Calculated properties

Crystal  Space group  System  Method  Result  experiment
nickel orthotellurate  R3, #146  gallium incorporated on the nickel sublattice (Ga_Ni) (site 3 of 3), 1 out of 12  DFT-PBEsol  lattice constant a 5.087 Å; unit-cell edge length c 13.77 Å; average bond length at the dopant site (6 nearest neighbors) 2.022 Å; volume change per atom 0.906 %  -
orthorhombic osmium diboride  Pmmn, #59  phosphorus incorporated on the boron sublattice (P_B), 1 out of 16  DFT-PBE  lattice constant a 2.958 Å; b-axis lattice constant 4.765 Å; unit-cell edge length c 4.104 Å; average bond length at the dopant site (3 nearest neighbors) 2.124 Å; volume change per atom 3.965 %  -
Fe₃CoNi₂ intermetallic  Pmmm, #47  -  DFT-PBE  lattice constant a 2.517 Å; b-axis lattice constant 3.547 Å; unit-cell edge length c 7.615 Å; D_calc 8.399 g/cm³; nearest-neighbor distance averaged over all atoms 2.516 Å; shortest interatomic contact 2.516 Å  -
nickel diselenide  Pa-3, #205  -  DFT-PBEsol  lattice constant a 5.831 Å  a = 5.96 Å (pyrite)